When LiSi (space group P3m1) is calculated with MN15-L, the density of electronic states g(E) within roughly 0.2 eV on either side of the Fermi level is 0.054 states/eV per atom.